compound & space group & case & theory & result & measured \\
\hline
Cs$_2$SrNiF$_6$ & Fm$\bar{3}$m, cubic & - & a learned potential, quasi-harmonic to first order, on a structure that the potential relaxed and DFT didn't & MLIP-predicted CLTE at T = 300 K, averaged over the three axes 15.6 10⁻⁶/K; mean linear thermal expansion coefficient from 300 to 1000 K predicted by a machine-learning potential 16.8 10⁻⁶/K; Grüneisen γ (300 K, ML potential) 1.34; constant-volume temperature derivative of pressure at 300 K from a machine-learned force field 2.92 MPa/K; MLIP-predicted coefficient of thermal expansion α$_a$ at 300 K 15.6 10⁻⁶/K; α$_b$ (300 K, MLIP) 15.6 10⁻⁶/K & - \\
Pr$_2$NpO$_4$Se & R$\bar{3}$m, rhombohedral & - & r2SCAN+U & bulk elastic modulus 129 GPa & - \\
Li16Al4SiTe12 & I23 & - & HSE & average volume per atom 23.6 A^3/atom & - \\
C12H11BNF3 & P1 & - & the Bethe-Salpeter equation (on r2SCAN's bands) & lowest singlet exciton binding energy from the Bethe–Salpeter equation 1.324 eV; energy offset ΔE of the lowest optically bright exciton from the lowest singlet state 0.000 meV; energy of the first non-dark singlet exciton relative to the lowest singlet 0.000 meV; total oscillator strength per unit volume of the lowest-energy bright exciton 0.77 per nm³; oscillator strength of the first bright exciton along its strongest polarization direction 2.3 per nm³; singlet–triplet energy gap ΔE$_{ST}$ 1644.6 meV & - \\
La$_3$BiO$_3$Se$_3$ & R$\bar{3}$m, rhombohedral & - & HSE & computed band-gap energy 1.80 eV & - \\
SmTm$_9$Bi$_2$Pt$_2$Sn$_7$Ge$_2$SiO$_{42}$ & C2/m, monoclinic & - & r2SCAN, Reuss's bound at 300 K & bulk modulus in the Reuss approximation at T = 300 K from the r2SCAN meta-GGA 190.7 GPa & - \\
Mg$_2$HgCdS$_4$ & I$\bar{4}$2m, tetragonal & temperature: 300, mass of: Cd, mass: 65.4 & Boltzmann equation in r2SCAN, with Cd's mass set to 65.4 & average lattice thermal conductivity at 300 K (BTE, r2SCAN) with the atomic mass of one element changed 3.50 W/m-K; lattice thermal conductivity along the most conductive direction at 300 K (BTE, r2SCAN, atomic mass of one element changed) 4.21 W/m-K; lowest directional κ$_L$ at 300 K (r2SCAN, phonon BTE, mass of one element altered) 2.09 W/m-K; ratio of maximum to minimum directional lattice thermal conductivity at 300 K from the Boltzmann transport equation with r2SCAN and an altered atomic mass for one element 2.02; orientationally averaged lattice thermal conductivity κ$_l$ at 300 K with monoisotopic elements and mass substitution on one species (Peierls–Boltzmann equation, r2SCAN) 3.56 W/m-K; mean phonon Γ/ω at 300 K (r2SCAN BTE, atomic mass of one species altered) 2.26 % & - \\
indium antimonide-IV (001) & Cmcm, orthorhombic & - & r2SCAN+rVV10 & work function 4.64 eV & InSb (zinc blende, F-43m): work function 4.77 eV \\